DFT results

- a-HfO2 with an OH site density of 6.7 sites/nm², reaction C3H7Cl2Si* + H* → C3H8 + Cl2Si* at a full inhibitor layer of trichloro(propyl)silane (bound by Si(nPr)Cl3 + H* → SiC3H7Cl2* + HCl; 2.5 per nm²), lateral cell area: 1.19 nm²: optB88-vdW//r²SCAN+rVV10 (remark: r2SCAN+rVV10 missed its lab check on layers' densities and losses; a lower path may exist; one patch of a glass that a learned potential made) E_a 2.28 eV
- Si at the Σ9 symmetric tilt GB in fcc Ir with boundary plane (221) and tilt axis [1-10], interstitial impurity, 2.25 impurity atoms per nm²: r²SCAN + Landauer transport (remark: this method missed its lab check on pure metals' clean boundaries; may not be converged) increase in resistance-area product over the clean boundary 0.082 fΩ m², area-normalized resistance 0.716 fΩ m², ⟨R⟩, average electron reflection probability 58.4 %, Landauer conductance per unit area 0.8155 ×10¹⁵ S/m²
- monoclinic IGZO (InGaZnO4) (space group P2/m), V_{Zn}–Mg_{Zn} complex, row-wise ordering of Ga and Zn, pseudo-C1 defect with charge q = -1 and electron spin S = 1/2: HSE06 hybrid DFT (remark: this charge is never the stable one) net unpaired spin on all gallium atoms combined -0.01 electrons, net unpaired spin on all indium atoms combined 0.00 electrons, net unpaired spin on all magnesium atoms combined 0.00 electrons, net unpaired spin on all oxygen atoms combined 1.01 electrons, net unpaired spin on all zinc atoms combined 0.01 electrons
- dissociative electron ionisation of an isolated AlH(CF3) molecule into Al(CF3)⁺, atomic hydrogen and 2 outgoing electrons: PBE0-D3(BJ)//ωB97X-D3(BJ) (remark: not checked against measurements) thermodynamic threshold (T = 0 K) 10.40 eV
- the reaction Ru(PhEt)(chd)* → Ru(cyclo[C(CH2CH2)CHCHCHCHCH])(chd)* + H* on Ru(10-15), PhEt: ethylbenzene, chd: 1,3-cyclohexadiene: optB88-vdW//rev-vdW-DF2 (remark: the same calculation in rev-vdW-DF2 missed its lab check; a bond is so stretched that an adsorbate may be little more than its pieces) barrier height from the adsorbed reactant to the transition state 0.60 eV
- freestanding ZrO2 membrane with (001) faces and 12 cation layers, derived from the polar oIII polymorph (Pca2_1), polar axis ∥ c, adsorbate-free, P+ and P− faces refer to the as-cut slab: LDA on r²SCAN+rVV10 geometries (remark: not checked against measurements) parent-crystal ΔE vs. bulk monoclinic (P21/c) 40.1 meV per cation
- hexagonal La2O3 (space group P-3m1), Cr on La's site, in its lowest form at each charge: r2SCAN meta-GGA (remark: the supercell may bias an open shell's anisotropy; not checked against measurements) sensitivity of the defect formation energy to biaxial tensile strain in the (001) plane, charge state -1, electron chemical potential at the VBM -83 meV/%, rate of change of the formation energy with uniaxial-stress tensile strain along [100], q = -1, Fermi energy at the valence band edge, lowest value over orientations -60 meV/%, max. dE_f/dε over orientations (uniaxial stress ∥ [100], tensile ε > 0, q = -1, E_F = E_VBM) 6 meV/%
- rhombohedral (R3m) InGaZnO4 in which 6.25% of the Zn is replaced by Mg ([Mg] = 7.7×10²⁰ cm⁻³), Ga/Zn layer-ordered crystal, periodic neutral dopants, pristine r2SCAN cell, no SOC: r2SCAN meta-GGA (remark: not checked against measurements) shift of the valence band maximum on doping, referenced to the host atomic cores -0.035 eV, VBM spectral weight 95 %, Mg share of the VB edge 0.1 %, energy shift of the bottom of the conduction band on doping, with the cores of the host atoms lined up 0.021 eV, Bloch character retained by the conduction band edge 100 %, Mg share of the CB edge 0.2 %
- Si(100)-(2×1), with one H on each dimer atom, reaction Si-H* + Hf(NEtMe)4 → Si-Hf(NEtMe)3* + HNEtMe (Hf(NEtMe)4 = tetrakis(ethylmethylamido)hafnium), 1.18 nm² cell: HSE06-D3(BJ)//r²SCAN+rVV10 (remark: not checked against measurements) reaction energy before product desorption, relative to the separated reactants -0.80 eV, net reaction energy with reactants and products at infinite separation -0.54 eV, product desorption energy 0.26 eV
- Cu(hfac)(cod) adsorbed on Cu(111), cod: 1,5-cyclooctadiene, hfac: hexafluoroacetylacetonate: rev-vdW-DF2 (remark: some starts fell apart, so it may be short-lived) shortest Cu-Cu bond length at the adsorbate/surface interface 2.83 Å, longest C–C bond in the adsorbed species 1.55 Å, d_max(Cu-C) within the adsorbate 2.09 Å, d_max(Cu-O) within the adsorbate 2.02 Å, d_max(O-C) within the adsorbate 1.27 Å, d_max(C-F) within the adsorbate 1.36 Å
- dissociation of AsHF2 into AsHF and F in the gas phase: B2GP-PLYP-D3(BJ)//ωB97X-D3(BJ) (remark: not checked against measurements) 0 K bond dissociation energy 4.59 eV
- gas-phase dissociative ionization e⁻ + BH3(NMe3) → BH3 + NMe3⁺ + 2 e⁻: B2GP-PLYP-D3(BJ)//ωB97X-D3(BJ) (remark: not checked against measurements) thermodynamic threshold (T = 0 K) 9.18 eV
- one Pd atom on a free-standing 1H-MoTe2 monolayer with a top-bottom Te vacancy pair at the closest possible separation, adatom at its binding site: r²SCAN+rVV10 (remark: this method missed its lab check) absolute out-of-plane displacement from the sheet mid-plane 2.12 Å
- gas-phase reaction Al(CH3CH(CH2)CH3)2Cl → Al(CH3CH(CH2)CH3)2 + Cl: ωB97M-V//PBE0-D3(BJ) (remark: not checked against measurements) enthalpy change for the reaction at 298 K 525.4 kJ/mol
- Al(CH3)2Cl/Mo(110): r²SCAN+rVV10//rev-vdW-DF2 (remark: the same calculation in rev-vdW-DF2 missed its lab check; some starts fell apart, so it may be short-lived) surface binding energy of the adsorbate, E_b (negative if bound) -2.31 eV, formation energy taking Al(s), CH4(g), HCl(g) and H2(g) as the reference states -2.09 eV
- dissociation of adsorbed TiCl3 into adsorbed TiCl2 and an adsorbed Cl atom on Al-terminated γ-TiAl(110): RPBE//rev-vdW-DF2 (remark: this method puts whole depositions too far uphill; may include the slab's own magnetism) energy change of the surface reaction, each species adsorbed on its own 0.25 eV
- gaseous RhF6, name: rhodium hexafluoride: r²SCAN-D4//ωB97X-D3(BJ) (remark: the doublet is spin-contaminated, so the true gap may differ much) electronic energy of the doublet relative to the quartet 0.45 eV
- reaction Al(CH3CH(CH2)CH3)* + H* → Al* + CH3CH(CH3)CH3* on Al-terminated θ-CuAl2(001): rev-vdW-DF2 (remark: this method puts whole depositions too far uphill) energy change of the surface reaction, each species adsorbed on its own -0.51 eV
- gas-phase abstraction Ru(EtCp)2 + H → Ru(cyclo[C(CH2CH2)CHCHCHCH])(EtCp) + H2: transition-state theory with Eckart tunneling on ωB97M-V//ωB97X-D3(BJ) (remark: not checked against measurements) log10 k at 100 °C (high-pressure limit, k in cm³ molecule⁻¹ s⁻¹) -15.7, log10 k at 200 °C (high-pressure limit, k in cm³ molecule⁻¹ s⁻¹) -14.7, log10 k at 300 °C (high-pressure limit, k in cm³ molecule⁻¹ s⁻¹) -14.0, log10 k at 400 °C (high-pressure limit, k in cm³ molecule⁻¹ s⁻¹) -13.5
- cubic ruthenium aluminide (RuAl) (space group Pm-3m), [1-11]-oriented step edge on the (110) face, unreconstructed, monatomic height: DFT (PBEsol) (remark: the same calculation in r2SCAN+rVV10 missed its lab check) E_step per unit length (extrapolated to L → ∞ from terrace widths L = 6.1–13.4 Å) 159.3 meV/Å
- the reactant complex of the gas-phase oxidative addition Ru(tmm)(CO)2 + N2H4 → Ru(NH2)2(tmm)(CO)2, singlet; tmm: trimethylenemethane: ωB97X-D3(BJ) S − S(separated reactants) at 298 K and 1 bar -167.0 J/(mol K), net Hirshfeld charge on the first reactant moiety -0.20 e
- wz-GaN with a cation-site Er concentration of 8.33%, zero stress, single Ga44Er4N48 SQS, homogeneous polarization switching via the nonpolar h-BN-like phase: DFT (PBEsol) (remark: not checked against measurements) switching barrier E_b 393.6 meV per formula unit, end-point energy difference of the switching path (final minus initial) at fixed dopant arrangement 0.2 meV per formula unit, half of the polarisation reversal 2P_s along the c-axis 127.6 μC cm⁻²
- amorphous In-Ga-Zn-O (In:Ga:Zn = 5:1:3), In atom (bonded to 4 O and 1 H; to 5 O without the defect; 1.96 Å from the defect) at an O vacancy holding two H (charge +2; as one H on metal and a hydroxyl; the missing O was bonded to 3 In and 1 Zn; nearest metals In at 2.1 Å, In at 2.1 Å, In at 2.6 Å, Zn at 2.7 Å and In at 3.6 Å): r2SCAN meta-GGA (remark: such values missed their lab check, which had only other elements; a learned potential made the glass; includes a lasting rearrangement of the glass) C_Q(¹¹⁵In) -410 MHz, asymmetry η_Q of the quadrupole coupling tensor 0.58
- clean W(110) surface, reaction Si(OH)(OtBu)3 → Si(OH)(OtBu)2* + OtBu* (Si(OH)(OtBu)3 = tris(tert-butoxy)(hydroxy)silane), lateral cell area: 1.13 nm²: optB88-vdW//r²SCAN+rVV10 (remark: r2SCAN+rVV10 missed its lab check on barriers; crowded by its periodic images; the adsorbed molecule has a nearly broken bond) transition-state energy relative to the adsorbed state 0.06 eV
- polar orthorhombic (Pca21) Hf0.5Zr0.5O2 with Er on 6.25% of the cation sites and compensating vacancies on 1.56% of the O sites, (001) film at +2% biaxial strain, one quasi-random Hf15Zr15Er2O63 cell, single domain, axis 1 the long one and 3 along the polarization as counted from fluorite: DFT-LDA (remark: not checked against measurements) elastic tensor component C11 314 GPa, elastic tensor component C22 368 GPa, elastic tensor component C33 344 GPa, elastic tensor component C23 116 GPa, elastic tensor component C13 101 GPa, elastic tensor component C12 110 GPa
- alpha-quartz silica (space group P3221), F_{i}–B_{Si} complex, charge -1, C1 symmetry, atom: the defect's B, with 3 O as neighbours: r2SCAN meta-GGA highest local vibrational mode (LVM) frequency with only this atom allowed to move 1136 cm-1, single-atom vibrational frequency along the axis of intermediate stiffness with all other atoms frozen 1124 cm-1, lowest principal Einstein frequency of the atom with the rest of the lattice held fixed 556 cm-1
- gaseous GeF(OH)⁺, doublet, cation of: fluoro(hydroxo)germanium: ωB97X-D3(BJ) ω_1 (harmonic, 6 modes in ascending order) 218 cm-1, ω_2 (harmonic, 6 modes in ascending order) 387 cm-1, ω_3 (harmonic, 6 modes in ascending order) 729 cm-1, ω_4 (harmonic, 6 modes in ascending order) 785 cm-1, ω_5 (harmonic, 6 modes in ascending order) 870 cm-1, ω_6 (harmonic, 6 modes in ascending order) 3744 cm-1
- polar orthorhombic (Pca21) HfO2 with Ta on 12.5% of the cation sites and compensating vacancies on 3.12% of the cation sites, stress-free, one quasi-random Hf27Ta4O64 cell: DFT (PBEsol) (remark: not checked against measurements) arithmetic mean of the Voigt and Reuss bulk moduli 199 GPa, arithmetic mean of the Voigt and Reuss shear moduli 106 GPa
- zinc-blende Si0.5Ge0.5, Hg_{Si} defect, alloy with ordered site occupancies, energetically preferred defect structure taken separately for each charge: HSE06 hybrid DFT (remark: not checked against measurements) (-1/-2) thermodynamic transition level above the valence band edge 0.63 eV, shift per unit pressure of the (-1/-2) defect level measured from the valence band edge, E_T − E_V 3 meV/GPa, linear pressure coefficient of E_CBM − ε(-1/-2) -20 meV/GPa
- the reaction CN* → C* + N* on Rh(111) precovered with 6.0 N per nm², 1.01 nm² cell: RPBE//rev-vdW-DF2 (remark: the layer rearranges into a lower form than its reference; the layer has a lower arrangement that the search missed) E_a,rev (from separately adsorbed products) 1.56 eV
- Si dangling bond (backed by two Ge and one Si) with Al in place of the Si near the interface of HfO2/SiO2 on Si0.75Ge0.25(001) strained to Si, interface 4: lower (001) face of Si0.75Ge0.25 abutting SiO2, 0.6 Å into Si0.75Ge0.25: HSE06 hybrid DFT (remark: one site in one model; the defect moves or rebonds away from this site; a hybrid's energy for a metal is a doubtful reference; not checked against measurements) passivation reaction energy (negative if exothermic) exchanging atoms with fcc Al and Si (Fermi level at mid-gap of Si0.75Ge0.25) -0.44 eV
- tetragonal Nb4N3 (space group I4/mmm), Co solute, element-rich limits at μ_i = μ_i(pure element) or where a vacancy formation energy reaches zero, other compounds neglected: RPBE on r²SCAN geometries (remark: the same calculation in r2SCAN missed its lab check; this route is in doubt) equilibrium activation energy Q for diffusion via Nb vacancies in the Nb-rich limit, measured from its lowest-energy site 4.23 eV, activation energy for Nb-vacancy-mediated diffusion at equilibrium under N-rich conditions, referenced to the most stable site 2.86 eV